Simulation summary

DFT-r2SCAN gives NaAuC2 (space group P4/mmm) (biaxial ε_∥ = -1%, (001) plane) a strain energy E_s of 0.686 meV per atom and a mean in-plane stress σ_∥ (positive = tensile) of -0.621 GPa.

r²SCAN+rVV10 gives Ge4Sb2S7 (space group R-3m) (-1% strain applied along the [1-100] axis) a volume of 21 A^3/atom.

MACE-MPA-0 (machine-learned potential) predicts that Ba2AgNiSb2 (space group P-6m2) has a formation energy per atom of -0.7 eV per atom.

DFT-r2SCAN predicts that Mg3Hg2STe4 (space group R3m) (+1% uniaxial strain along [1-100]) has a volume of 32 A^3/atom.

DFT-HSE06 predicts that C2H8ZnN2O4Te2 (space group P2_1/c) (pressure: 8 GPa) (remark: doubtful) has a directionally averaged hole effective mass (harmonic mean) of 0.785 mₑ.

MVS gives Rh2Co3 (space group I4/mmm) a density of states N(E) averaged over approximately E_F ± 0.2 eV of 1.096 states/eV per atom, a spin polarisation of the electronic states near the Fermi level of -48.60 % and a largest atomic spin magnetic moment of 2.019 Bohr magnetons.

SG4 gives MgGeSe3 (space group Pnma) a power reflection coefficient at 589 nm of 37.76 %, a 589 nm refractive index of 2.736, an imaginary refractive index (589 nm) of 1.905, a 193 nm refractive index of 1.584 and an imaginary refractive index (193 nm) of 2.274.

DFT-r2SCAN gives Cu2CdHfSe4 (space group Ama2) a theoretical VBM–CBM gap of 0.0 eV.